MnCoB2 (Pmn2_1) / r²SCAN / mean atoms-in-molecules (AIM) basin volume for Mn: 8.6 Å³ / mean atoms-in-molecules (AIM) basin volume for Co: 9.0 Å³ / mean atoms-in-molecules (AIM) basin volume for B: 7.2 Å³
CsLa(SeO3)2 (C2/c) / HSE06 / calculated direct gap E_g^dir: 5.57 eV / calculated E_g (with SOC): 5.49 eV
Mg3Pd (P6_3/mmc) / r²SCAN (remark: metallic, and in good metals electrons carry most of the heat) / Pugh's ductility index (B/G): 3.26 / compressional wave velocity: 4.83 km s⁻¹ / transverse wave speed c_T: 2.26 km s⁻¹ / mean sound velocity v_m: 2.54 km s⁻¹ / Θ_D: 281 K / minimum lattice thermal conductivity κ_min: 0.72 W/(m K)
FePd5P (P4/mmm) / r²SCAN (remark: metallic, and in good metals electrons carry most of the heat) / Pugh's ductility index (B/G): 2.65 / compressional wave velocity: 5.26 km s⁻¹ / transverse wave speed c_T: 2.63 km s⁻¹ / mean sound velocity v_m: 2.95 km s⁻¹ / Θ_D: 359 K / minimum lattice thermal conductivity κ_min: 0.98 W/(m K)